Simulation summary

Ta5Ge3B (P63/mcm), crystal structure from r2SCAN by HSE06 → ρ₀λ product along a (constant mean free path approximation) 19.4 ×10⁻¹⁶ Ω m², (ρ₀λ)_c, constant mean free path 12.7 ×10⁻¹⁶ Ω m², resistivity times electron mean free path (same λ for all states, from the directional mean of the conductivity) 16.5 ×10⁻¹⁶ Ω m²
Pd5TlAs (P4/mmm), r2SCAN structure by PBEsol → ρ₀λ product along a (constant mean free path approximation) 41.6 ×10⁻¹⁶ Ω m², (ρ₀λ)_c, constant mean free path 25.9 ×10⁻¹⁶ Ω m², resistivity times electron mean free path (same λ for all states, from the directional mean of the conductivity) 34.6 ×10⁻¹⁶ Ω m²
ZrCo3B2 (P6/mmm), r2SCAN structure by PBEsol (remark: the lattice has imaginary phonons at 295 K in one or more functionals) → ρ₀λ product along a (constant mean free path approximation) 23.1 ×10⁻¹⁶ Ω m², (ρ₀λ)_c, constant mean free path 4.55 ×10⁻¹⁶ Ω m², resistivity times electron mean free path (same λ for all states, from the directional mean of the conductivity) 9.80 ×10⁻¹⁶ Ω m²
cubic perovskite SrNbO3, crystal structure from r2SCAN by r²SCAN → product of bulk resistivity and electron mean free path, ρ₀λ, for constant mean free path 14.8 ×10⁻¹⁶ Ω m²
Sr3In4Pb (Cmcm), relaxed using the r2SCAN functional, a the shortest axis and c the longest by PBEsol → ρ₀λ product along a (constant mean free path approximation) 44.6 ×10⁻¹⁶ Ω m², product of bulk resistivity and electron mean free path for current along b, with constant mean free path 69.8 ×10⁻¹⁶ Ω m², (ρ₀λ)_c, constant mean free path 81.3 ×10⁻¹⁶ Ω m², resistivity times electron mean free path (same λ for all states, from the directional mean of the conductivity) 61.2 ×10⁻¹⁶ Ω m²
Pt3Ga (I4/mcm), r2SCAN structure by r²SCAN (remark: the lattice has imaginary phonons at 295 K in one or more functionals) → ρ₀λ product along a (constant mean free path approximation) 12.2 ×10⁻¹⁶ Ω m², (ρ₀λ)_c, constant mean free path 15.3 ×10⁻¹⁶ Ω m², resistivity times electron mean free path (same λ for all states, from the directional mean of the conductivity) 13.1 ×10⁻¹⁶ Ω m²
SrCuP (P63/mmc), crystal structure from r2SCAN by r²SCAN (remark: its Fermi surface is small, so slight doping could change this greatly; it has a gap, or nearly one, in some functional, so may be no metal) → ρ₀λ product along a (constant mean free path approximation) 265 ×10⁻¹⁶ Ω m², (ρ₀λ)_c, constant mean free path 871 ×10⁻¹⁶ Ω m², resistivity times electron mean free path (same λ for all states, from the directional mean of the conductivity) 345 ×10⁻¹⁶ Ω m²
BaMgGe (P4/nmm), crystal structure from r2SCAN by r²SCAN + SOC (remark: its Fermi surface is small, so slight doping could change this greatly) → ρ₀λ product along a (constant mean free path approximation) 145 ×10⁻¹⁶ Ω m², (ρ₀λ)_c, constant mean free path 300 ×10⁻¹⁶ Ω m², resistivity times electron mean free path (same λ for all states, from the directional mean of the conductivity) 175 ×10⁻¹⁶ Ω m²
LaPd2Sb2 (P4/nmm), crystal structure from r2SCAN by r²SCAN + SOC → ρ₀λ product along a (constant mean free path approximation) 18.5 ×10⁻¹⁶ Ω m², (ρ₀λ)_c, constant mean free path 35.4 ×10⁻¹⁶ Ω m², resistivity times electron mean free path (same λ for all states, from the directional mean of the conductivity) 22.0 ×10⁻¹⁶ Ω m²
TaNiP2 (Pnma), r2SCAN structure, axes b < a < c by HSE06 → ρ₀λ product along a (constant mean free path approximation) 20.6 ×10⁻¹⁶ Ω m², product of bulk resistivity and electron mean free path for current along b, with constant mean free path 24.5 ×10⁻¹⁶ Ω m², (ρ₀λ)_c, constant mean free path 34.5 ×10⁻¹⁶ Ω m², resistivity times electron mean free path (same λ for all states, from the directional mean of the conductivity) 25.3 ×10⁻¹⁶ Ω m²
Li2AuGa (F-43m) by TASK (remark: not checked against measurements) → product of bulk resistivity and electron mean free path, ρ₀λ, for constant mean free path 9.03 ×10⁻¹⁶ Ω m²
D022 titanium trialuminide (I4/mmm), crystal structure from r2SCAN by LAK → ρ₀λ product along a (constant mean free path approximation) 14.0 ×10⁻¹⁶ Ω m², (ρ₀λ)_c, constant mean free path 14.9 ×10⁻¹⁶ Ω m², resistivity times electron mean free path (same λ for all states, from the directional mean of the conductivity) 14.3 ×10⁻¹⁶ Ω m²
Mg2Ir5ZnB2 (P4/mbm), crystal structure from r2SCAN by LAK → ρ₀λ product along a (constant mean free path approximation) 19.9 ×10⁻¹⁶ Ω m², (ρ₀λ)_c, constant mean free path 7.16 ×10⁻¹⁶ Ω m², resistivity times electron mean free path (same λ for all states, from the directional mean of the conductivity) 12.5 ×10⁻¹⁶ Ω m²
ScPtGe (Pnma), r2SCAN structure, axes b < a < c by LAK → ρ₀λ product along a (constant mean free path approximation) 21.4 ×10⁻¹⁶ Ω m², product of bulk resistivity and electron mean free path for current along b, with constant mean free path 11.3 ×10⁻¹⁶ Ω m², (ρ₀λ)_c, constant mean free path 30.0 ×10⁻¹⁶ Ω m², resistivity times electron mean free path (same λ for all states, from the directional mean of the conductivity) 17.8 ×10⁻¹⁶ Ω m²
L12 Pt3In (Pm-3m), crystal structure from r2SCAN by PBEsol → product of bulk resistivity and electron mean free path, ρ₀λ, for constant mean free path 9.66 ×10⁻¹⁶ Ω m²
CaCo2Si2 (I4/mmm) by TASK (remark: not checked against measurements) → ρ₀λ product along a (constant mean free path approximation) 18.0 ×10⁻¹⁶ Ω m², (ρ₀λ)_c, constant mean free path 13.0 ×10⁻¹⁶ Ω m², ρλ averaged over directions at constant λ 15.9 ×10⁻¹⁶ Ω m²
ZrIrSn (P-62m), crystal structure from r2SCAN by LAK → ρ₀λ product along a (constant mean free path approximation) 408 ×10⁻¹⁶ Ω m², (ρ₀λ)_c, constant mean free path 14.3 ×10⁻¹⁶ Ω m², resistivity times electron mean free path (same λ for all states, from the directional mean of the conductivity) 40.0 ×10⁻¹⁶ Ω m²
PdTl2 (I4/mcm), crystal structure from r2SCAN by r²SCAN → ρ₀λ product along a (constant mean free path approximation) 14.0 ×10⁻¹⁶ Ω m², (ρ₀λ)_c, constant mean free path 18.0 ×10⁻¹⁶ Ω m², resistivity times electron mean free path (same λ for all states, from the directional mean of the conductivity) 15.1 ×10⁻¹⁶ Ω m²
β-LiAl (Fd-3m) by r²SCAN (remark: not checked against measurements) → product of bulk resistivity and electron mean free path, ρ₀λ, for constant mean free path 42.1 ×10⁻¹⁶ Ω m²
LiPt (P-6m2) by RPBE (remark: not checked against measurements) → ρ₀λ product along a (constant mean free path approximation) 7.33 ×10⁻¹⁶ Ω m², (ρ₀λ)_c, constant mean free path 32.5 ×10⁻¹⁶ Ω m², ρλ averaged over directions at constant λ 9.88 ×10⁻¹⁶ Ω m²
Nb2CP MAX phase, crystal structure from r2SCAN by LAK → ρ₀λ product along a (constant mean free path approximation) 13.0 ×10⁻¹⁶ Ω m², (ρ₀λ)_c, constant mean free path 11.4 ×10⁻¹⁶ Ω m², resistivity times electron mean free path (same λ for all states, from the directional mean of the conductivity) 12.4 ×10⁻¹⁶ Ω m²
Pt2Ga3 (P-3m1), r2SCAN structure by PBEsol → ρ₀λ product along a (constant mean free path approximation) 14.6 ×10⁻¹⁶ Ω m², (ρ₀λ)_c, constant mean free path 26.5 ×10⁻¹⁶ Ω m², resistivity times electron mean free path (same λ for all states, from the directional mean of the conductivity) 17.2 ×10⁻¹⁶ Ω m²
LuPdAl (P-62m) by r²SCAN (remark: not checked against measurements; the lattice has imaginary phonons at 295 K in one or more functionals) → ρ₀λ product along a (constant mean free path approximation) 17.7 ×10⁻¹⁶ Ω m², (ρ₀λ)_c, constant mean free path 7.73 ×10⁻¹⁶ Ω m², ρλ averaged over directions at constant λ 12.4 ×10⁻¹⁶ Ω m²
BaPtP (P213), crystal structure from r2SCAN by PBEsol → product of bulk resistivity and electron mean free path, ρ₀λ, for constant mean free path 52.6 ×10⁻¹⁶ Ω m²
SrMgPt (Pnma), r2SCAN structure, axes b < a < c by HSE06 → ρ₀λ product along a (constant mean free path approximation) 24.2 ×10⁻¹⁶ Ω m², product of bulk resistivity and electron mean free path for current along b, with constant mean free path 18.5 ×10⁻¹⁶ Ω m², (ρ₀λ)_c, constant mean free path 25.1 ×10⁻¹⁶ Ω m², resistivity times electron mean free path (same λ for all states, from the directional mean of the conductivity) 22.2 ×10⁻¹⁶ Ω m²
LuOs3B2 (P6/mmm), r2SCAN structure by LAK → ρ₀λ product along a (constant mean free path approximation) 14.7 ×10⁻¹⁶ Ω m², (ρ₀λ)_c, constant mean free path 9.85 ×10⁻¹⁶ Ω m², resistivity times electron mean free path (same λ for all states, from the directional mean of the conductivity) 12.6 ×10⁻¹⁶ Ω m²
body-centered cubic quicksilver, crystal structure from r2SCAN by r²SCAN + SOC (remark: the lattice has imaginary phonons at 295 K in one or more functionals) → product of bulk resistivity and electron mean free path, ρ₀λ, for constant mean free path 22.5 ×10⁻¹⁶ Ω m²
PdSbSe (P213), r2SCAN structure by LAK → product of bulk resistivity and electron mean free path, ρ₀λ, for constant mean free path 29.4 ×10⁻¹⁶ Ω m²
Ta4AlC3 MAX phase, crystal structure from r2SCAN by LAK → ρ₀λ product along a (constant mean free path approximation) 14.9 ×10⁻¹⁶ Ω m², (ρ₀λ)_c, constant mean free path 19.9 ×10⁻¹⁶ Ω m², resistivity times electron mean free path (same λ for all states, from the directional mean of the conductivity) 16.2 ×10⁻¹⁶ Ω m²
LiIrAl2 (Fm-3m) by TASK (remark: not checked against measurements) → product of bulk resistivity and electron mean free path, ρ₀λ, for constant mean free path 8.48 ×10⁻¹⁶ Ω m²
C49 hafnium disilicide (Cmcm) by TASK (remark: not checked against measurements) → ρ₀λ product along a (constant mean free path approximation) 21.2 ×10⁻¹⁶ Ω m², product of bulk resistivity and electron mean free path for current along b, with constant mean free path 43.8 ×10⁻¹⁶ Ω m², (ρ₀λ)_c, constant mean free path 16.8 ×10⁻¹⁶ Ω m², ρλ averaged over directions at constant λ 23.1 ×10⁻¹⁶ Ω m²
BaGa4 (I4/mmm), crystal structure from r2SCAN by PBEsol → ρ₀λ product along a (constant mean free path approximation) 15.8 ×10⁻¹⁶ Ω m², (ρ₀λ)_c, constant mean free path 29.4 ×10⁻¹⁶ Ω m², resistivity times electron mean free path (same λ for all states, from the directional mean of the conductivity) 18.7 ×10⁻¹⁶ Ω m²